DFT results

reaction CoCp(CO)2* → Co(cyclo[CCHCHCHCH])(CO)2* + H* on Si-terminated CoSi2(111) precovered with 6.1 Co per nm², cell cross-section 1.49 nm^2 by harmonic transition-state theory on optB88-vdW//rev-vdW-DF2 (remark: the same calculation in rev-vdW-DF2 missed its lab check on clean surfaces' barriers; may be too fast, as any rise to the separated fragments isn't counted) → log10 of the fraction of gas-phase collisions with the surface that lead to reaction at 300 °C 0.0
HCOOH* → HCOO* + H* on EtCp-precovered Mo(110) (2.3 EtCp/nm²), cell cross-section 1.75 nm^2 by harmonic transition-state theory on r2SCAN+rVV10//rev-vdW-DF2 (remark: the same calculation in rev-vdW-DF2 missed its lab check on clean surfaces' barriers; any barrier to entering the layer is left out) → log10 of the reactive uptake coefficient at 300 °C, excluding site blocking by the layer 0.0
AlI3* dissociation to AlI2* + I* on the Al/Sc termination of Al3Sc(111), Cp-precovered at 3.0 nm⁻², cell cross-section 2.03 nm^2 by harmonic transition-state theory on rev-vdW-DF2 (remark: this method missed its lab check on clean surfaces' barriers; may include a further rebuilding of the surface; any barrier to entering the layer is left out; may be too fast, as any rise to the separated fragments isn't counted) → log10 of the reactive uptake coefficient at 300 °C, excluding site blocking by the layer -0.3
surface reaction SiH4_ads → SiH3_ads + H_ads on Ir(211) with 14.6 × 10¹⁴ cm⁻² of preadsorbed F, cell cross-section 1.09 nm^2 by harmonic transition-state theory on rev-vdW-DF2 (remark: this method missed its lab check on clean surfaces' barriers; the layer has a lower arrangement that the search missed; counts from the reactant's rearranged layer; the top may be too high, as its layer is in a higher form than the reactant's; the barrier may be too low, as DFT didn't follow the whole path; any barrier to entering the layer is left out) → log10 of the reactive uptake coefficient at 300 °C, excluding site blocking by the layer -4.2